DFT results

beta-Ga2O3 (C2/m, monoclinic), substitutional Li impurity at the Ga site (Li_Ga), gallium site having 4 oxygen neighbours, mean distance 1.84 Å, excess of spin-up over spin-down worth 1 μB at charge -1 and 0 μB at charge -2, charge -2 relaxed to a metastable form / HISS (remark: such values missed their lab check) / vertical emission energy if radiative (electron capture at charge -1) 1.40 eV / vertical photoionization energy (electron release from charge -2) 4.41 eV
the gas-phase reaction Zr(NEt2)4 + NH3 → Zr(NH2)(NEt2)3 + HNEt2 / ωB97M(2)//PBE0-D3(BJ) (remark: not checked against measurements) / reaction enthalpy at 298 K -0.7 kJ/mol